Simulation summary

AuAgIn intermetallic (R3m, #160) by LDA (VWN) => D(E) averaged from about 0.2 eV below to about 0.2 eV above EF 0.349 states/eV per atom
ordered Cd0.2Hg0.8Te (I-4m2, #119) by PBEsol => formation energy per atom -0.2 eV atom⁻¹
TaNbP2 (P-6m2) by RPBE => V/N 16 Å³ per atom
Cu7Ga intermetallic (P2/m, #10) by PBE => avg. NN distance at the Ga site (12 neighbors) 2.614 angstrom